ScZn2 in Fd-3m by LDA (remark: doubtful: it includes the strain energy of another functional's geometry) => formation energy -0.4 eV per atom
orthorhombic C1 La1 Sc1 in Pmmn, orthorhombic by HSE06 (remark: doubtful: it includes the strain energy of another functional's geometry) => formation energy -0.4 eV per atom
rhombohedral Ag4 As2 Sr1 in R$\bar{3}$m, rhombohedral by LDA => theoretical band gap 0.0 eV
monoclinic Al1 As1 Ga1 In2 N3 in Cm, monoclinic by r2SCAN => density of states within about 0.4 eV of the Fermi level 0.114 states/eV per atom, highest zone-centre vibration of the computed cell 576.0 cm⁻¹
orthorhombic Ag2 Cu1 In1 in Imm2, orthorhombic by WC => density of states within about 0.2 eV of the Fermi level 0.294 states/eV per atom, mean Fermi velocity 12.11 10⁵ m/s
tetragonal Ca1 Co2 Ge2 in I4/mmm, tetragonal by WC => density of states within about 0.2 eV of the Fermi level 0.442 states/eV per atom
monoclinic Be1 Cd1 Se1 Te3 Zn2 in Pm, monoclinic by MACE-MPA-0 (machine-learned potential) => formation energy -0.5 eV per atom
MgZr2Rh in P4mm, +1.5% uniaxial strain along [110] by MS-B86bl => volume 20 Å³ per atom